Calculated properties

crystal & system & theory & remark & peak total electron-impact ionization cross section [Å²] \\
\hline
gaseous Mg(OMe)2 & name: dimethoxomagnesium & binary-encounter-Bethe (BEB) theory on Hartree-Fock orbitals with an ωB97M-V threshold & this method missed its lab check & 11.8 \\